{"formula": "orthorhombic MgPt5", "sg": "Cmmm, #65", "case": "compare: elements", "xc": "RPBE", "V_RPBE [Å³/atom]": 15.87, "RPBE formation energy [eV atom⁻¹]": -0.400}
{"formula": "hexagonal Nb3AlC2", "sg": "P63/mmc, #194", "case": "compare: elements", "xc": "RPBE", "V_RPBE [Å³/atom]": 13.71, "RPBE formation energy [eV atom⁻¹]": -0.549}